Relaxed structures from a DFT study of Si at the coincidence interface of Ir(111) with β-Si3N4(0001)

They can include metastable forms and reference structures, such as a clean host or a free molecule. Learned potentials proposed many of the starting structures, and made any amorphous part.

A slab (Ir125N96Si73), relaxed in r2SCAN with the first 67 atoms held:
294
Lattice="13.5935 0 0 -6.7967 11.7723 0 0 0 34.08" pbc="T T F"
N 4.512 0.007 15.265
N 11.263 1.143 15.309
N 2.021 1.412 15.267
N 6.974 1.462 15.267
Si 5.238 1.579 15.294
N 4.63 4.959 15.343
N 0.153 5.286 15.309
N 8.916 5.365 15.309
N -2.256 8.92 15.267
N 1.944 9.202 15.343
N 6.962 9.406 15.343
Si -1.286 10.365 15.294
Si -4.009 11.622 15.294
Si -1.24 2.526 15.41
Si 9.57 3.73 15.41
Si -1.59 5.539 15.41
Si 5.612 6.444 15.424
Si 2.74 7.608 15.424
Si 5.184 9.514 15.424
N 11.308 3.931 15.517
N 4.512 7.856 15.495
Si 10.638 0.276 16.682
Si 7.883 1.437 16.733
Si 1.588 2.211 16.733
N 4.718 2.366 16.71
N 2.419 3.825 16.675
Si 4.221 4.007 16.731
Si 1.216 5.178 16.682
Si 8.479 6.34 16.682
N 6.784 6.451 16.665
N 2.16 6.59 16.665
N -4.545 8.058 16.675
Si -2.731 8.146 16.733
Si 7.99 9.528 16.731
Si 1.325 10.032 16.731
N -0.345 10.422 16.71
N 4.593 10.525 16.665
N -4.431 10.778 16.71
N 2.068 11.683 16.675
N -0.155 2.509 16.801
N 9.012 2.798 16.801
N -2.118 6.487 16.801
Ir 4.514 1.592 18.641
Ir 10.074 1.666 18.585
Ir 0.295 3.995 18.585
Ir 9.963 6.134 18.585
Ir -3.658 10.989 18.641
Ir -0.913 10.986 18.641
Ir -0.835 1.588 18.661
Ir 8.554 3.848 18.661
Ir 7.115 6.255 18.73
Ir -0.98 6.359 18.661
Ir 1.825 6.401 18.73
Ir 4.596 10.91 18.73
Ir 11.308 3.931 18.84
Ir 3.032 3.961 18.783
Ir 5.827 3.951 18.783
Ir 8.624 8.521 18.783
Ir 0.473 8.669 18.783
Ir 7.236 10.947 18.783
Ir 1.879 11.084 18.783
Ir 1.815 1.53 18.889
Ir 7.179 1.582 18.889
Ir 4.49 6.31 18.857
Ir 3.184 8.647 18.857
Ir 5.862 8.61 18.857
Ir -2.255 8.682 18.889
N 10.777 4.482 6.284
Si -0.658 1.48 6.435
N 4.427 8.492 6.395
N 4.521 0.025 6.5
Si 5.983 7.75 6.49
N 2.063 1.427 6.7
N 6.965 1.513 6.696
N 4.942 4.645 6.715
N -2.356 8.983 6.726
N 1.831 9.374 6.678
N 11.781 0.114 6.774
N 8.053 5.209 6.818
N 0.032 5.319 6.753
Si 6.318 5.5 6.763
Si 5.379 1.5 6.944
Si 9.328 4.087 6.865
Si -1.578 5.383 6.899
Si 2.814 8.124 6.907
N 6.743 9.3 6.861
Si 5.173 10.118 6.948
Si -1.477 10.305 6.946
Si 2.834 0.045 6.952
Si 7.966 1.488 8.048
Si 1.547 2.334 8.044
N 2.273 3.97 7.987
Si 4.056 4.079 8.029
Si 1.177 5.393 7.968
N 2.341 6.862 8.028
N 8.998 7.883 8.021
N 9.002 0.065 8.069
N -0.231 2.244 8.069
N 9.069 2.915 8.097
Si -2.792 8.063 8.066
Si 7.952 9.313 8.136
Si 1.452 10.205 8.063
N -4.579 10.732 8.144
Si 10.738 0.101 8.231
N 4.639 2.389 8.192
Si 8.27 6.323 8.212
N -2.123 6.447 8.183
N 6.505 6.597 8.218
N -0.309 10.44 8.176
N 4.478 10.252 8.487
Si -1.217 2.452 9.491
N -2.23 3.947 9.477
N 4.535 4.926 9.55
N 0.258 5.437 9.54
N 11.275 1.067 9.582
N 2.012 1.47 9.569
N 7.003 1.5 9.57
Si 5.228 1.61 9.63
Si 9.6 3.748 9.575
N 8.805 5.374 9.577
Si -1.509 5.59 9.582
Si 5.473 6.404 9.629
Si 2.69 7.69 9.575
N 4.462 7.825 9.633
N -2.305 8.88 9.583
N 1.913 9.291 9.563
N 6.987 9.32 9.62
Si -1.287 10.323 9.629
Si -4.099 11.627 9.622
N -2.326 11.76 9.56
Si 5.197 9.414 9.743
N 9.038 0.003 11.013
Si 10.802 0.191 11.038
Si 8.006 1.451 10.992
Si 1.509 2.324 10.992
N -0.261 2.482 10.989
N 4.739 2.498 11.034
N 9.062 2.898 11.007
N 2.242 3.938 11.002
Si 4.001 4.114 11.003
Si 1.209 5.376 10.988
Si 8.299 6.231 11.035
N -2.04 6.415 11.036
N 6.529 6.396 11.039
N 2.228 6.823 11.019
N 9.026 7.847 11.015
Si -2.794 8.023 11.011
Si 7.985 9.287 11.05
Si 1.507 10.153 11.013
N -0.265 10.334 11.029
N -4.593 10.743 11.03
N 4.746 10.345 11.134
N 4.503 0.011 12.436
N 1.988 1.448 12.439
N 7.015 1.476 12.437
N 0.211 5.384 12.442
N -2.284 8.884 12.447
N 11.319 1.056 12.461
Si 5.237 1.633 12.459
Si -1.24 2.5 12.455
Si 9.551 3.746 12.475
N 11.31 3.936 12.48
N 4.52 4.972 12.455
N 8.794 5.354 12.457
Si -1.551 5.551 12.479
Si 5.551 6.418 12.498
Si 2.743 7.664 12.479
N 4.51 7.853 12.522
N 1.998 9.279 12.458
N 6.996 9.296 12.492
Si 5.226 9.475 12.547
Si -1.256 10.341 12.461
Si -4.063 11.607 12.458
N 9.047 -0.001 13.93
Si 10.813 0.203 13.899
Si 8.012 1.449 13.876
Si 1.509 2.32 13.876
N -0.262 2.488 13.919
N 4.744 2.502 13.883
N 9.045 2.899 13.924
N 2.248 3.94 13.931
Si 4.026 4.122 13.903
Si 1.195 5.372 13.886
Si 8.317 6.223 13.899
N -2.043 6.408 13.928
N 6.559 6.418 13.921
N 2.245 6.798 13.913
N 9.035 7.848 13.935
Si -2.786 8.023 13.882
Si 7.993 9.301 13.919
Si 1.517 10.137 13.903
N -0.245 10.334 13.879
N 4.722 10.352 13.949
N -4.56 10.734 13.881
Ir 11.317 0.819 20.843
Ir 0.403 5.487 20.844
Ir 8.612 5.475 20.844
Ir 0.423 0.786 20.996
Ir 3.198 0.764 20.951
Ir 5.829 0.762 20.952
Ir 8.602 0.817 21.022
Ir -0.931 3.137 21.004
Ir 1.762 3.138 21.02
Ir 4.486 3.136 20.956
Ir 9.948 3.147 21.004
Ir 7.238 3.154 20.995
Ir -2.279 5.496 21.004
Ir 3.113 5.493 20.971
Ir 5.866 5.467 20.985
Ir -3.623 7.824 21.019
Ir -0.919 7.839 20.997
Ir 7.252 7.818 20.971
Ir 1.772 7.871 20.983
Ir 4.512 7.851 21.02
Ir -4.985 10.185 20.954
Ir 0.444 10.232 20.955
Ir 3.171 10.242 20.972
Ir 5.899 10.216 20.985
Ir -2.286 10.257 20.953
Ir 1.791 -0.001 23.196
Ir 4.513 0.003 23.216
Ir 7.23 0.009 23.179
Ir 9.956 -0.001 23.189
Ir 0.423 2.351 23.202
Ir 3.149 2.353 23.18
Ir 5.869 2.363 23.197
Ir 8.591 2.371 23.204
Ir 11.303 2.352 23.188
Ir -0.918 4.709 23.185
Ir 1.794 4.721 23.189
Ir 4.5 4.707 23.186
Ir 7.221 4.724 23.196
Ir 9.948 4.72 23.185
Ir -2.273 7.059 23.204
Ir 0.449 7.069 23.196
Ir 3.142 7.075 23.193
Ir 5.87 7.053 23.193
Ir 8.582 7.062 23.19
Ir -3.638 9.418 23.178
Ir -0.92 9.42 23.196
Ir 1.795 9.435 23.186
Ir 4.526 9.425 23.194
Ir 7.243 9.414 23.186
Ir 5.867 11.762 23.195
Ir 1.791 1.57 25.412
Ir 4.506 1.572 25.39
Ir 7.227 1.578 25.413
Ir 9.952 1.58 25.392
Ir 12.665 1.572 25.403
Ir 0.427 3.928 25.391
Ir 3.143 3.927 25.394
Ir 5.871 3.93 25.4
Ir 8.589 3.933 25.403
Ir 11.309 3.928 25.403
Ir -0.921 6.281 25.403
Ir 1.788 6.281 25.404
Ir 4.51 6.282 25.403
Ir 7.235 6.278 25.404
Ir 9.953 6.277 25.393
Ir -2.279 8.637 25.413
Ir 0.436 8.636 25.401
Ir 3.154 8.639 25.401
Ir 5.874 8.635 25.402
Ir 8.597 8.629 25.395
Ir -3.639 10.987 25.39
Ir -0.924 10.998 25.39
Ir 1.797 11.001 25.395
Ir 4.514 10.998 25.404
Ir 7.23 10.991 25.4
Ir 0.436 0.785 27.582
Ir 3.156 0.786 27.575
Ir 5.87 0.786 27.576
Ir 8.59 0.794 27.574
Ir 11.305 0.787 27.575
Ir -0.929 3.146 27.576
Ir 1.787 3.139 27.573
Ir 4.513 3.145 27.56
Ir 7.228 3.143 27.579
Ir 9.953 3.146 27.577
Ir -2.284 5.491 27.577
Ir 0.439 5.495 27.576
Ir 3.149 5.498 27.569
Ir 5.871 5.494 27.576
Ir 8.591 5.501 27.576
Ir -3.638 7.849 27.573
Ir 7.232 7.848 27.569
Ir -0.926 7.855 27.579
Ir 1.79 7.852 27.575
Ir 4.513 7.852 27.576
Ir -5.006 10.206 27.56
Ir -2.284 10.209 27.578
Ir 0.437 10.204 27.559
Ir 3.155 10.208 27.569
Ir 5.876 10.21 27.575

A slab (Ir125N96Si72), relaxed in r2SCAN with the first 67 atoms held:
293
Lattice="13.5935 0 0 -6.7967 11.7723 0 0 0 34.08" pbc="T T F"
N 4.512 0.007 15.265
N 11.263 1.143 15.309
N 2.021 1.412 15.267
N 6.974 1.462 15.267
Si 5.238 1.579 15.294
N 4.63 4.959 15.343
N 0.153 5.286 15.309
N 8.916 5.365 15.309
N -2.256 8.92 15.267
N 1.944 9.202 15.343
N 6.962 9.406 15.343
Si -1.286 10.365 15.294
Si -4.009 11.622 15.294
Si -1.24 2.526 15.41
Si 9.57 3.73 15.41
Si -1.59 5.539 15.41
Si 5.612 6.444 15.424
Si 2.74 7.608 15.424
Si 5.184 9.514 15.424
N 11.308 3.931 15.517
N 4.512 7.856 15.495
Si 10.638 0.276 16.682
Si 7.883 1.437 16.733
Si 1.588 2.211 16.733
N 4.718 2.366 16.71
N 2.419 3.825 16.675
Si 4.221 4.007 16.731
Si 1.216 5.178 16.682
Si 8.479 6.34 16.682
N 6.784 6.451 16.665
N 2.16 6.59 16.665
N -4.545 8.058 16.675
Si -2.731 8.146 16.733
Si 7.99 9.528 16.731
Si 1.325 10.032 16.731
N -0.345 10.422 16.71
N 4.593 10.525 16.665
N -4.431 10.778 16.71
N 2.068 11.683 16.675
N -0.155 2.509 16.801
N 9.012 2.798 16.801
N -2.118 6.487 16.801
Ir 4.514 1.592 18.641
Ir 10.074 1.666 18.585
Ir 0.295 3.995 18.585
Ir 9.963 6.134 18.585
Ir -3.658 10.989 18.641
Ir -0.913 10.986 18.641
Ir -0.835 1.588 18.661
Ir 8.554 3.848 18.661
Ir 7.115 6.255 18.73
Ir -0.98 6.359 18.661
Ir 1.825 6.401 18.73
Ir 4.596 10.91 18.73
Ir 11.308 3.931 18.84
Ir 3.032 3.961 18.783
Ir 5.827 3.951 18.783
Ir 8.624 8.521 18.783
Ir 0.473 8.669 18.783
Ir 7.236 10.947 18.783
Ir 1.879 11.084 18.783
Ir 1.815 1.53 18.889
Ir 7.179 1.582 18.889
Ir 4.49 6.31 18.857
Ir 3.184 8.647 18.857
Ir 5.862 8.61 18.857
Ir -2.255 8.682 18.889
N 10.773 4.533 6.279
N 4.326 8.093 6.307
N 4.323 0.14 6.539
N 11.861 0.654 6.733
N 6.892 1.471 6.727
N 5.006 4.532 6.726
N 1.728 9.277 6.667
N 1.482 1.228 6.788
N 8.061 5.227 6.781
N 0.036 5.288 6.751
Si 2.766 8.049 6.844
N -2.407 9.073 6.751
N 6.918 9.423 6.758
Si 9.337 4.096 6.85
Si -1.572 5.408 6.898
Si 5.293 9.277 6.896
Si 5.309 1.563 6.957
Si -1.554 10.409 6.985
Si -4.165 11.758 6.958
Si -0.291 1.266 7.081
Si 6.367 5.32 7.059
N 9.077 0.061 7.975
Si 10.879 0.121 8.037
Si 7.991 1.454 8.023
N 2.307 3.988 7.968
Si 1.158 5.433 7.982
Si 1.477 10.202 8.003
N 9.04 2.933 8.081
Si 4.071 4.105 8.074
N 2.277 6.837 8.056
N 9.028 7.891 8.061
Si -2.795 8.094 8.076
Si 7.904 9.294 8.075
Si 1.618 2.43 8.219
N 4.549 2.385 8.235
Si 8.298 6.354 8.217
N -2.091 6.48 8.181
N 4.63 10.237 8.226
N -0.315 10.503 8.158
N -4.563 10.722 8.212
N -0.12 2.449 8.272
N 6.558 6.454 8.296
N 11.328 1.039 9.544
N -2.251 3.961 9.501
Si 2.685 7.699 9.55
N 1.933 9.317 9.538
N 2.076 1.462 9.616
N 7.016 1.502 9.555
Si 5.242 1.603 9.646
Si -1.257 2.495 9.587
Si 9.579 3.76 9.569
N 4.525 4.951 9.571
N 0.248 5.418 9.552
N 8.841 5.384 9.579
Si -1.515 5.606 9.586
Si 5.482 6.442 9.64
N 4.462 7.856 9.603
N -2.282 8.892 9.595
N 6.988 9.299 9.611
Si 5.208 9.461 9.639
Si -1.252 10.324 9.63
N -2.293 11.758 9.586
Si -4.045 11.594 9.661
N 9.044 0.019 10.992
Si 10.81 0.199 10.992
Si 8.013 1.456 10.985
Si 1.515 2.326 11.039
N -0.256 2.487 11.04
N 4.753 2.506 11.042
N 9.062 2.903 11.004
N 2.242 3.937 11.001
Si 4.007 4.122 11.017
Si 1.208 5.39 10.992
Si 8.306 6.234 11.032
N -2.035 6.424 11.043
N 2.227 6.834 11.011
N 9.034 7.848 11.023
Si -2.789 8.032 11.014
Si 7.977 9.276 11.032
Si 1.528 10.165 10.994
N -0.244 10.336 11.034
N -4.583 10.734 11.05
N 6.533 6.406 11.053
N 4.738 10.352 11.063
N 4.511 0.012 12.442
N 11.318 1.051 12.448
N 7.02 1.478 12.435
N 0.214 5.389 12.446
N 2.009 9.29 12.45
N 1.996 1.444 12.461
Si 5.245 1.635 12.465
Si -1.247 2.494 12.485
Si 9.551 3.749 12.475
N 11.312 3.935 12.491
N 4.519 4.978 12.463
N 8.796 5.354 12.458
Si -1.55 5.554 12.482
Si 5.554 6.429 12.501
Si 2.744 7.671 12.47
N 4.508 7.858 12.51
N -2.278 8.889 12.451
N 6.991 9.305 12.48
Si 5.219 9.483 12.502
Si -1.243 10.341 12.46
Si -4.054 11.598 12.473
N 9.048 0 13.928
Si 10.814 0.198 13.888
Si 8.015 1.448 13.874
Si 1.51 2.324 13.889
N -0.26 2.486 13.934
N 4.745 2.504 13.886
N 9.045 2.899 13.924
N 2.248 3.943 13.932
Si 4.027 4.124 13.906
Si 1.197 5.379 13.887
Si 8.317 6.224 13.897
N -2.043 6.41 13.931
N 6.559 6.421 13.925
N 2.247 6.804 13.91
N 9.033 7.851 13.935
Si -2.788 8.026 13.882
Si 7.984 9.301 13.911
Si 1.521 10.138 13.898
N -0.241 10.334 13.882
N 4.725 10.349 13.929
N -4.56 10.73 13.888
Ir 11.317 0.819 20.843
Ir 0.403 5.488 20.844
Ir 8.612 5.475 20.844
Ir 0.422 0.787 20.996
Ir 3.198 0.764 20.951
Ir 5.829 0.762 20.952
Ir 8.602 0.817 21.022
Ir -0.931 3.138 21.004
Ir 1.762 3.138 21.019
Ir 4.485 3.136 20.956
Ir 9.948 3.147 21.004
Ir 7.238 3.155 20.995
Ir -2.279 5.496 21.004
Ir 3.112 5.493 20.971
Ir 5.866 5.467 20.984
Ir -3.624 7.824 21.019
Ir -0.919 7.839 20.997
Ir 7.252 7.818 20.971
Ir 1.772 7.871 20.983
Ir 4.512 7.851 21.02
Ir -4.985 10.185 20.954
Ir 0.443 10.232 20.955
Ir 3.171 10.242 20.972
Ir 5.899 10.217 20.985
Ir -2.286 10.257 20.953
Ir 1.79 0 23.196
Ir 4.512 0.003 23.216
Ir 7.23 0.009 23.179
Ir 9.955 -0.001 23.189
Ir 0.422 2.351 23.202
Ir 3.149 2.354 23.18
Ir 5.869 2.363 23.197
Ir 8.591 2.372 23.204
Ir 11.303 2.352 23.187
Ir -0.918 4.71 23.184
Ir 1.793 4.722 23.189
Ir 4.499 4.707 23.186
Ir 7.221 4.724 23.196
Ir 9.948 4.72 23.185
Ir -2.273 7.059 23.204
Ir 0.449 7.069 23.196
Ir 3.142 7.075 23.193
Ir 5.87 7.054 23.193
Ir 8.582 7.062 23.19
Ir -3.638 9.418 23.178
Ir -0.92 9.421 23.196
Ir 1.795 9.436 23.186
Ir 4.526 9.426 23.194
Ir 7.243 9.414 23.186
Ir 5.867 11.762 23.195
Ir 1.791 1.57 25.412
Ir 4.506 1.572 25.39
Ir 7.227 1.578 25.413
Ir 9.952 1.58 25.392
Ir 12.665 1.572 25.403
Ir 0.427 3.929 25.391
Ir 3.143 3.927 25.394
Ir 5.871 3.93 25.4
Ir 8.589 3.933 25.403
Ir 11.309 3.928 25.403
Ir -0.921 6.281 25.403
Ir 1.788 6.282 25.404
Ir 4.51 6.282 25.403
Ir 7.235 6.279 25.404
Ir 9.953 6.277 25.393
Ir -2.279 8.638 25.413
Ir 0.435 8.637 25.401
Ir 3.154 8.639 25.401
Ir 5.874 8.636 25.402
Ir 8.597 8.629 25.395
Ir -3.639 10.988 25.39
Ir -0.924 10.999 25.39
Ir 1.797 11.002 25.395
Ir 4.514 10.998 25.404
Ir 7.23 10.991 25.4
Ir 0.436 0.785 27.582
Ir 3.156 0.786 27.575
Ir 5.869 0.786 27.576
Ir 8.59 0.795 27.574
Ir 11.304 0.787 27.575
Ir -0.929 3.146 27.576
Ir 1.787 3.139 27.573
Ir 4.513 3.146 27.56
Ir 7.228 3.143 27.579
Ir 9.953 3.146 27.577
Ir -2.284 5.491 27.577
Ir 0.438 5.495 27.576
Ir 3.149 5.498 27.569
Ir 5.871 5.494 27.576
Ir 8.591 5.501 27.576
Ir -3.638 7.85 27.573
Ir 7.231 7.848 27.569
Ir -0.926 7.855 27.579
Ir 1.79 7.852 27.575
Ir 4.512 7.852 27.576
Ir -5.006 10.206 27.56
Ir -2.285 10.209 27.578
Ir 0.437 10.205 27.56
Ir 3.155 10.209 27.569
Ir 5.876 10.21 27.575
